* reaction Ru(chd)(CO)3* → Ru(CO)3* + chd* on Al/Ru-terminated RuAl(110), chd: 1,3-cyclohexadiene: rev-vdW-DF2 (remark: a lower path, on which other bonds change too, may exist; the barrier may be far too high, as the path may not begin at the reactant's lowest pose; DFT didn't follow the whole path) ruthenium-carbon distance in the activated complex (bond being broken) 2.16 Å, imaginary frequency of the transition state (magnitude, rigid slab) 141 cm-1, transition-state net Bader charge of the adsorbate -1.89 e, ZPE difference between transition state and initial state -0.11 eV